First-principles data

cesium rubidium tin iodide CsRbSnI<sub>6</sub> (F-43m) by PBEsol+D3(BJ) (remark: doubtful: the cell and its end members may not have kept one structure) -> E<sub>mix</sub> (ref. Cs<sub>2</sub>SnI<sub>6</sub> and Rb<sub>2</sub>SnI<sub>6</sub>, both Fm-3m) 0.272 meV/atom